{"compound": "tetragonal BaTiO₃", "system": "Pd substituting for Ti", "method": "HSE06", "remark": "the perfect host is probably unstable at 0 K; less sure for a partly filled d or f shell; a lower state may be missing; the host's gap is unsure", "E(-2/-3) - E_VBM [eV]": 2.86, "E_CBM - E(-2/-3) [eV]": 0.48}
{"compound": "bare tetragonal SrTiO3(001), SrO-ended", "system": "ordered monolayer of the phosphonic acid C10H6F17O3P (R-PO(OH)2 → RPO3H* + H*, R = 1H,1H,2H,2H-perfluorodecyl, H* on a surface anion), packing density 1.65 molecules/nm², 1 per supercell", "method": "rev-vdW-DF2", "remark": "this kind of calculation missed its lab check; such changes were mostly too negative; protons moved, so the layer isn't quite the equation's product", "work function change upon coating (vacuum level shift, no band bending) [eV]": 2.16}
{"compound": "4H-SiC(0001):OH, with a 1:1 ratio of OH to top-layer Si atoms", "system": "ordered monolayer of the aminosilane C14H16F17NSi (O-H* + R-SiMe2(NMe2) → O-SiMe2R* + HNMe2, R = 1H,1H,2H,2H-perfluorodecyl), packing density 3.05 molecules/nm², 1 per supercell", "method": "r²SCAN+rVV10 on rev-vdW-DF2 geometries", "remark": "not checked against measurements; on the hexagonally stacked one of this polytype's two terraces; the reference surface relaxed to a lower form", "monolayer formation energy per molecule from the uncoated substrate and the vapor (negative values favorable) [eV]": -0.99}
{"compound": "the transition state of the gas-phase oxygen transfer RuH2(PF3)3 + N2O → RuH2(O)(PF3)3 + N2", "system": "triplet path, step 2 of 2", "method": "ωB97X-D3(BJ)", "imaginary frequency ν‡ (absolute value) [cm-1]": 402, "total Hirshfeld charge of the reactant 1 fragment [e]": 0.33, "total spin population on the atoms of the first reactant": 0.93}
{"compound": "ZrN", "space_group": "#225", "system": "La diffusing by the vacancy mechanism, on the Zr sublattice, in a pair with one Zr vacancy", "method": "optB86b-vdW on r²SCAN geometries", "remark": "the same calculation in r2SCAN missed its lab check", "activation energy for diffusion with a frozen-in vacancy concentration [eV]": 4.20}
{"compound": "Rh(CH₃)(PF₃)₂* fragmentation step giving Rh(PF₃)₂* + CH₃* on an Rh(100) slab", "method": "r²SCAN+rVV10//rev-vdW-DF2", "remark": "the same calculation in rev-vdW-DF2 missed its lab check; a bond is so stretched that an adsorbate may be little more than its pieces; the barrier may be far too high, as the path may not begin at the reactant's lowest pose", "barrier height from the adsorbed reactant to the transition state [eV]": 0.35}
{"compound": "clean (10-10)-oriented GaN surface", "system": "O atom (bonded to H and O, and to Ga of the surface) of intact adsorbed H2O2, surface concentration Γ = 1.01 nm⁻²", "method": "HSE06 ΔSCF on r²SCAN+rVV10 geometries", "remark": "not checked against measurements; at best metastable, as a reacted form is lower; less sure, as electrons probably drifted into a level that the hole pulls down", "O 1s core-level shift (CLS) referenced to the O with H and O as bonded neighbors in isolated gas-phase H₂O₂ [eV]": -1.12}
{"compound": "hydroxylated α-Al2O3(0001), with 15.3 bridging OH per nm²", "system": "reaction O-H* + ZnMe2 → O-ZnMe* + CH4 (first ligand exchange), 1.37 nm² cell", "method": "transition-state theory on rev-vdW-DF2//r²SCAN+rVV10", "remark": "r2SCAN+rVV10 missed its lab check on barriers", "log10 of the first-order rate constant in s⁻¹ for barrier crossing from the adsorbed state at 300 °C": 7.3, "log10 of the first-order rate constant in s⁻¹ for barrier crossing from the adsorbed state at 400 °C": 8.1}
{"compound": "the reaction MoH2(EtCp)2* → MoH2(EtCp)* + (EtCp)* on Mo(110) precovered with 9.1 CO per nm²", "system": "1.75 nm² cell", "method": "harmonic transition-state theory on RPBE//rev-vdW-DF2", "remark": "the barrier may be far too high, as the path may not begin at the reactant's lowest pose; the barrier may be far too high, as the top wasn't joined to the reactant; no saddle, as the path falls straight to the products; may be too fast, as any rise to the separated fragments isn't counted", "log10 of the probability of reaction per impinging gas molecule at 300 °C, provided the layer does not block it": -28.2}
{"compound": "MgO", "space_group": "#225", "system": "defect pair of Na substituting for Mg and a vacant O site, charge 0, spin 1/2, about C4v symmetry, nucleus: Mg with 5 O at 2.02 to 2.10 Å, 3.13 Å from the atom with the most spin, mean of 4 alike", "method": "DD-PBE0 on HSE06 geometries", "magnesium-25 quadrupole coupling constant eQV_zz/h [MHz]": 6.30, "Voronoi atomic spin population ρ [electrons]": 0.124}
{"compound": "In-Ga-Zn oxide (amorphous, 4:2:3 metal atomic ratio)", "system": "O atom (bonded to 2 In and 1 Ga; 2.96 Å from the defect) at an O vacancy with one H 2.7 Å away (charge -1; as H on metal; the missing O was bonded to 1 In, 1 Ga and 1 Zn; the metals nearest to the vacant site are Zn at 1.8 Å, In at 1.8 Å, In at 2.8 Å, In at 2.9 Å and Ga at 3.1 Å)", "method": "LAK on r²SCAN geometries", "remark": "such values missed their lab check; a learned potential made the glass; metals trap two of the electrons, and in HSE06 such forms are almost never as stable as charge +1", "nuclear quadrupole coupling constant C_Q of ¹⁷O [MHz]": 5.15}
{"compound": "gas-phase protolysis Pt(MeCp)(CH3)2I + HI → Pt(MeCp)(CH3)I2 + CH4", "method": "r²SCAN-D4//ωB97X-D3(BJ)", "remark": "the same calculation in ωB97M-V missed its lab check on activation energies", "enthalpy change at 298 K from the separated reactants to the singlet activated complex of step 1 of 2 [kJ mol⁻¹]": 82.1}
{"compound": "InGaZnO₄ in a low-density amorphous state at 5.24 g/cm³", "system": "Ga atom (bonded to 4 O; 3.54 Å from the defect) at an O vacancy holding one H (charge -1; as H on metal; the missing O was bonded to 2 In and 1 Zn; nearest metals In at 1.5 Å, In at 1.8 Å, Zn at 2.1 Å, Ga at 3.3 Å and Zn at 3.5 Å)", "method": "r2SCAN", "remark": "not checked against measurements; a learned potential made the glass; it may ionize in a larger cell; metals trap two of the electrons, and in HSE06 such forms are almost never as stable as charge +1; without the cell's charged background, about 0.2 eV higher per unit of positive charge; with the core hole its sign may differ", "Ga 1s binding energy shift without final-state effects, relative to the Ga average in the defect-free film [eV]": -0.04, "initial-state Ga 1s core-level binding energy shift relative to the same atom in the defect-free structure [eV]": -0.05}
{"compound": "amorphous SiO₂ grafted with 4.1 Si-CH₃ per nm²", "system": "one impact of a neutral 25 eV Kr atom, θ = 0°, aim point 0.1 Å from the topmost Si atom, impact parameters 1.28 Å to H at 1.7 Å above the top and 1.40 Å to C at 0.8 Å above the top, T = 0 K, depth positive below the host's topmost atom and negative above", "method": "r²SCAN molecular dynamics", "remark": "one trajectory, not a mean; a learned potential made the glass", "nearest-neighbor distance of the projectile at t = 1.3 fs [Å]": 3.11, "nearest-neighbor distance of the projectile at t = 10.3 fs [Å]": 2.51, "nearest-neighbor distance of the projectile at t = 19.3 fs [Å]": 2.09, "nearest-neighbor distance of the projectile at t = 28.3 fs [Å]": 2.20, "nearest-neighbor distance of the projectile at t = 37.3 fs [Å]": 2.23, "nearest-neighbor distance of the projectile at t = 47.8 fs [Å]": 1.84}
{"compound": "the gas-phase dissociation CrO2(NMe2)2 → CrO2(NMe2) + NMe2", "method": "ωB97M-V//ωB97X-D3(BJ)", "remark": "not checked against measurements; the double hybrid and the other functionals disagree", "energy required to break the bond at T = 0 K [eV]": 2.11}
{"compound": "diamond cubic Si", "system": "defect pair of substitutional Zn and a Co interstitial defect, charge -1, spin 1, about C3v symmetry, nucleus: Zn with 4 Si at 2.30 to 2.43 Å and 1 Co at 2.40 Å, part of the defect, 2.4 Å from the atom with the most spin", "method": "r²SCAN on HSE06 geometries", "remark": "the isotropic part lacks core polarization", "isotropic hyperfine coupling constant of ⁶⁷Zn [MHz]": -2.81, "b(⁶⁷Zn) (hyperfine convention A∥ = a + 2b) [MHz]": -1.78}
{"compound": "gaseous SnH3(hmds)⁻", "system": "doublet, anion of: (bis(trimethylsilyl)amido)trihydridotin", "method": "ωB97X-D3(BJ)", "largest ∠H–Sn–N [°]": 163}
{"compound": "dissociation of adsorbed TaBr into adsorbed Ta and Br on Si-terminated TaSi₂(10-12) precovered with 15.7 Si per nm²", "system": "simulation cell of 1.53 nm² in the surface plane", "method": "RPBE//rev-vdW-DF2", "remark": "this method puts whole depositions too far uphill; the surface itself rearranges; the layer rearranges into a lower form than its reference; an adsorbed state may be short-lived; the layer has a lower arrangement that the search missed; the layer is metastable", "surface reaction energy ΔE, each adsorbate in its own cell [eV]": 0.79}
{"compound": "N in place of one Ta atom 0.9 Å below the N-terminated ε-TaN(10-11) surface", "system": "N does not stay on-site when relaxed", "method": "rev-vdW-DF2", "remark": "metastable, as a structure with a displaced host atom lies over 1 eV lower", "shortest d(N–Ta) [Å]": 2.06}
{"compound": "LaCl₃ surface with (10-10) orientation", "system": "reaction La* + 3 Cl* + HNMe2(g) → La vacancy + LaCl2(NMe2)(g) + HCl(g) at a top La atom (originally bonded to 8 Cl), lateral cell area of 1.96 nm²", "method": "rev-vdW-DF2//r²SCAN+rVV10", "remark": "r2SCAN+rVV10 missed its lab check on which materials etch", "ΔE_overall per atom removed [eV]": 5.68}
{"compound": "In-Ga-Zn oxide (amorphous, 3:1:2 metal atomic ratio)", "system": "O atom (bonded to 3 In and 1 Ga; to 2 In and 1 Ga without the defect; 2.97 Å from the defect) at an O vacancy with one H 2.3 Å away (charge -1; as H on metal; the missing O was bonded to 3 In and 1 Ga; the metals nearest to the vacant site are Ga at 1.8 Å, In at 2.1 Å, In at 2.3 Å, In at 2.7 Å and Zn at 3.0 Å)", "method": "r2SCAN", "remark": "not checked against measurements; a learned potential made the glass; the structure isn't a minimum in HSE06; it may ionize in a larger cell; metals trap two of the electrons, and in HSE06 such forms are almost never as stable as charge +1; without the cell's charged background, about 0.2 eV higher per unit of positive charge; with the core hole its sign may differ", "O 1s binding energy shift without final-state effects, relative to the O average in the defect-free film [eV]": 0.34, "initial-state O 1s core-level binding energy shift relative to the same atom in the defect-free structure [eV]": 0.37}
{"compound": "N substituting for O, with F added, near the a-SiO₂/a-InGaZnO₄ interface", "system": "d_int = 6.5 Å (in a-InGaZnO₄, from interface #1)", "method": "TASK", "remark": "one site in one model; one charge is only metastable; includes a wider rearrangement of the stack; an unsure charge correction; the same calculation in HSE06 missed its lab check", "thermodynamic transition level ε(+5/+4) relative to the valence band maximum of amorphous InGaZnO₄ [eV]": -2.93}
{"compound": "In-Ga-Zn oxide (amorphous, 4:1:1 metal atomic ratio)", "system": "O atom (bonded to 3 In; to 4 In without the defect; 2.91 Å from the defect) at interstitial H (charge -1; as H on metal; nearest metals In at 1.9 Å, In at 2.0 Å, In at 2.7 Å, In at 2.9 Å and In at 3.5 Å)", "method": "LAK on r²SCAN geometries", "remark": "such values missed their lab check; a learned potential made the glass; usually not the lowest form at this charge", "nuclear quadrupole coupling constant C_Q of ¹⁷O [MHz]": 4.03}
{"compound": "glassy SnO₂", "system": "one H2 molecule, static geometry at the minimum-energy site of one simulation cell, centre 1.55 Å from the closest atom of the guest-free glass, closest contact H···O = 2.14 Å", "method": "r²SCAN+rVV10", "remark": "a learned potential made the glass; bonds of the glass change; for the intact gas, which may also react with the glass", "rigid-host harmonic ω_max of the guest [cm-1]": 4050, "2nd highest harmonic frequency from the guest-only partial Hessian [cm-1]": 900, "3rd highest guest harmonic frequency in the frozen-host approximation [cm-1]": 730, "harmonic wavenumber ν̃ of the 4th highest guest mode in a rigid glass matrix [cm-1]": 540, "harmonic wavenumber ν̃ of the 5th highest guest mode in a rigid glass matrix [cm-1]": 390, "harmonic wavenumber ν̃ of the 6th highest guest mode in a rigid glass matrix [cm-1]": 300}
{"compound": "monoclinic HfO₂", "space_group": "#14", "system": "defect pair of Ca substituting for Hf and Ti substituting for Hf, charge -1, spin 1/2, about C1 symmetry, nucleus: Ti with 6 O at 1.84 to 2.16 Å, part of the defect, 2.78 Å from the atom with the most spin", "method": "HSE06", "remark": "this charge is never the stable one", "Voronoi atomic spin population ρ [electrons]": -0.024, "s-projected spin magnetization within the atom's PAW sphere [electrons]": -0.001, "l = 1 component of the spin population in the atom's PAW sphere [electrons]": -0.002, "Nd↑ − Nd↓ in the atom's PAW sphere [electrons]": -0.023}
{"compound": "amorphous ternary oxide containing gallium and zinc in a mole ratio of 5 to 1", "system": "O atom (bonded to 2 Ga and 1 Zn; 3.47 Å from the defect) at an O vacancy with one H 2.2 Å away (charge -1; as H on metal; the missing O was bonded to 2 Ga and 1 Zn; the metals nearest to the vacant site are Ga at 1.4 Å, Ga at 1.6 Å, Zn at 2.4 Å, Ga at 2.7 Å and Zn at 3.1 Å)", "method": "HSE06 on r²SCAN geometries", "remark": "such values missed their lab check; a learned potential made the glass; metals trap two of the electrons; the sign means little, as η is near 1", "nuclear quadrupole coupling constant C_Q of ¹⁷O [MHz]": 4.72}
{"compound": "SiMe3Cl adsorbed on AlN(0001), with OH on three in four of the top Al atoms and H2O on the rest", "system": "non-dissociative adsorption, θ = 1.00 nm⁻²", "method": "r²SCAN+rVV10", "remark": "the slab has an unscreened polarization field; the surface is metastable, as it has a lower form", "slab deformation energy [eV]": 0.03, "E_def(adsorbate) [eV]": 0.01, "interaction energy of the deformed adsorbate and surface [eV]": -0.49, "ΔEc,nl on adsorption (nonlocal dispersion term) [eV]": -0.27}
{"compound": "2H-MoS2", "space_group": "P63/mmc", "system": "vacancy of S next to interstitial H, 2H polytype, at the measured lattice, charge -1, C3v symmetry", "method": "r2SCAN", "interatomic distance d_H–Mo from the defect H, averaged over 3 adjacent Mo atoms [Å]": 2.039, "total spin magnetic moment [μ_B]": 2}
{"compound": "step Co(CH₃CH(CH₃)NC(CH₂)NCH(CH₃)CH₃)* → Co* + CH₃CH(CH₃)NC(CH₂)NCH(CH₃)CH₃* on the (110) face of CoSi₂, Co/Si-terminated", "method": "RPBE//rev-vdW-DF2", "remark": "this method puts whole depositions too far uphill", "surface reaction energy ΔE, each adsorbate in its own cell [eV]": -0.36}
{"compound": "solid Al2Ni(acac)4(OiPr)4", "system": "molecular crystal, space group Ccce, 2 formula units per primitive cell", "method": "rev-vdW-DF2", "mass density [g/cm³]": 1.316, "smallest lattice constant [Å]": 14.418, "lattice constant along the cell axis of intermediate length [Å]": 15.062, "longest cell axis length [Å]": 17.323}
{"compound": "dissociation of adsorbed HI into adsorbed H and I on Si-terminated NbSi₂(10-12) precovered with 9.8 Si per nm²", "system": "simulation cell of 1.53 nm² in the surface plane", "method": "RPBE//rev-vdW-DF2", "remark": "an adsorbed state may be short-lived; no saddle, as the path falls straight to the products; the reactant is unbound in this method, so this means little; the top lies below the separated reactants or products", "proposed-path barrier height above the adsorbed initial state [eV]": -0.15}
{"compound": "amorphous In-Ga-Zn oxide (In:Ga:Zn = 5:1:6)", "system": "O atom (bonded to 1 In, 1 Ga and 1 Zn; 3.14 Å from the defect) at an O vacancy (charge +2; the missing O was bonded to 2 In and 1 Ga; nearest metals Ga at 1.8 Å, In at 2.4 Å, In at 2.6 Å, Zn at 3.2 Å and In at 3.5 Å)", "method": "r2SCAN", "remark": "such values missed their lab check; a learned potential made the glass", "nuclear quadrupole coupling constant C_Q of ¹⁷O [MHz]": 4.47, "electric field gradient asymmetry parameter": 0.59}